Computed values

DFT (LDA) run on rhombohedral SbScSe₂Te [R3m], two-dimensional crystal, number of layers: 1 finished: calculated smallest direct gap = 1.318 eV